First-principles data

Formula, Symmetry, System, Theory, Remark, Result, observed
AuZn5, P21/m, -, DFT-r2SCAN, -, a 3.918 angstrom; b lattice parameter 7.996 angstrom; c-axis lattice parameter 5.738 angstrom; ρ 9.739 g/cc; average nearest-neighbor distance 2.627 angstrom; lattice parameter β (conventional cell) 96.27 °, -
AlPtRh2, "I-4m2, #119", "lead atom occupying an aluminum lattice site, 1/8 substitution", DFT-HSE06, -, ΔE_sub 2.4 eV, -
C6Cr23, "Fm-3m, #225", "boron atom occupying a carbon lattice site, 1/6 substitution", DFT (LDA), -, mean density of states in a window of roughly ±0.4 eV centred on EF 0.870 states/eV per atom, -
PdRb2SSe(100) surface, "Cmc21, #36", 7.4 Å thick film, DFT-HSE06, -, calculated band-gap energy 1.4 eV, -
Ti3Te, P1, "Se substituting for Te, 1 in 8", DFT-PBEsol, doubtful: it relaxed to a cell whose proportions differ from the given one's by over 8%, mean density of states in a window of roughly ±0.4 eV centred on EF 0.899 states/eV per atom, -
TaNbCAs, P-3m1, "Ge substituting for As, 1 in 8", r²SCAN+SOC, -, mean density of states in a window of roughly ±0.4 eV centred on EF 0.308 states/eV per atom, -
GaMnMoN, "P-3m1, #164", "neutral manganese-on-gallium antisite defect, 32 atoms/cell", HSE12, -, total spin moment per cell 31.26 Bohr magnetons; largest local magnetic moment (spin contribution) 4.188 Bohr magnetons, -
ordered Sc0.25In0.5Al0.25N, "R-3m, #166", "neutral missing indium atom, 32 atoms/cell", HSEsol, "doubtful: the moment doesn't fit the electron count, so bands are partly filled on this k-mesh", calculated largest gap near EF 2.388 eV; calculated electronic gap between occupied and empty levels 0.000 eV; total spin moment per cell 2.011 Bohr magnetons; largest local magnetic moment (spin contribution) 0.242 Bohr magnetons, -
orthorhombic lanthanum titanium trioxide, -, "bromine atom occupying an oxygen lattice site (4-fold site), 1/24 substitution", PBEsol+U, -, mean density of states in a window of roughly ±0.4 eV centred on EF 0.488 states/eV per atom, -
Ba2CaF6(010) surface, "Immm, #71", 11.9 Å thick film, DFT-PBEsol, -, ionization potential 6.8 eV, -
Mo2S3Se, R3m, "neutral Se vacancy (site 1 of 2), 36-atom cell, from the pure elements", rVV10, -, formation energy E_f 2.4 eV, -
Ge3Mo2Si3W, "Cm, #8", "vanadium atom occupying a molybdenum lattice site (next to 6 Ge and 4 Si), 1/6 substitution", DFT (LDA), doubtful: it includes the strain energy of another functional's geometry, ΔE_sub 0.1 eV, -
barium thioaluminate (BaAl2S4), "Cccm, #66", -, DD-r²SCANH, -, calculated band-gap energy 5.5 eV, "BaAl2S4 (cubic, Pa-3): band gap 4.1 eV"
La2Co3NiSi4, P-4m2, -, r²SCAN+rVV10, -, mean density of states in a window of roughly ±0.4 eV centred on EF 0.605 states/eV per atom; spin polarization ratio near the Fermi energy 16.51 %; largest local magnetic moment (spin contribution) 1.207 Bohr magnetons, -
Mg2Sc2Ir4B, I4/mmm, "N substituting for B, 1 in 4", DFT-r2SCAN, -, a 6.009 angstrom; c-axis lattice parameter 7.510 angstrom; average distance from the impurity site to the 6 nearest atoms 2.082 angstrom; change in average atomic volume -0.635 %, -
CeRuSn(010) surface, "C2/m, #12", 4.8 Å thick film, DFT-PBEsol, -, surface formation energy 1.2 J m-2, -
CrFe4Ir4, "I4/mmm, #139", -, DFT-r2SCAN, doubtful: two programs disagree under PBEsol, ρ 14.43 g/cc; average nearest-neighbor distance 2.642 angstrom, -
ScZr2Fe, Pnma, -, HISS+SOC, -, mean density of states in a window of roughly ±0.4 eV centred on EF 0.733 states/eV per atom, -
AgCl6InRb(100) surface, "C2, #5", 3.5 Å thick film, DFT-HSE06, doubtful: it includes the strain energy of another functional's geometry, surface formation energy 0.1 J m-2, -
Co2Hf3Zn3, "P31m, #157", -, DFT-PBEsol, -, mean density of states in a window of roughly ±0.4 eV centred on EF 0.671 states/eV per atom, -
Cd2HfSnO6, P21/c, -, DFT-PBEsol, -, formation enthalpy -2.1 eV per atom, -
ordered IrPt3Ge0.5Si3.5, "Pm, #6", "neutral missing silicon atom (site 2 of 7), 32-atom cell, chemical potentials of the pure elements", DFT (LDA), doubtful: it includes the strain energy of another functional's geometry, formation energy E_f 2.6 eV, -
Co2Fe4Mn, "R3m, #160", -, DFT-r2SCAN, -, a 2.574 angstrom; c-axis lattice parameter 43.98 angstrom, -
ordered Hf0.5Zr0.5As0.5P0.5(11-20) surface, "P-3m1, #164", 5.5 Å thick film, DFT-PBEsol, -, calculated band-gap energy 0.0 eV, -
Ag3LiO6Ru2(010) surface, "C2/m, #12", 8.9 Å thick film, DFT-PBEsol, -, electron work function 5.0 eV, -
holmium orthovanadate (HoVO4), "I41/amd, #141", "(100) slab, 7.1 Å thick film", PBEsol+U+SOC, -, ionization potential 7.4 eV, -
Na3GaH6, Fm-3m, -, DFT-r2SCAN, -, directional harmonic mean hole mass ⟨1/mh*⟩⁻¹ 0.851 m_e, -
BaMgBiH, P3m1, "(11-20) surface, 12.0 Å film", DFT-HSE06, -, ionization potential 4.4 eV, -
anti-rutile dititanium nitride, -, "indium atom occupying a titanium lattice site, 1/16 substitution", r²SCAN+SOC, -, mean density of states in a window of roughly ±0.4 eV centred on EF 0.512 states/eV per atom, -
C4Ta3Zr, "Pmmm, #47", "scandium atom occupying a zirconium lattice site, 1/4 substitution", r²SCAN+SOC, -, mean density of states in a window of roughly ±0.4 eV centred on EF 0.300 states/eV per atom, -
ordered Hg0.875Zn0.125Te, "Amm2, #38", -, r²SCAN0, -, calculated largest gap near EF 0.873 eV; calculated electronic gap between occupied and empty levels 0.873 eV, -
Ir3LaMg3Y2(010) surface, "Amm2, #38", 12.5 Å thick film, PET-OMat-S (machine-learned potential), -, surface formation energy 1.1 J m-2, -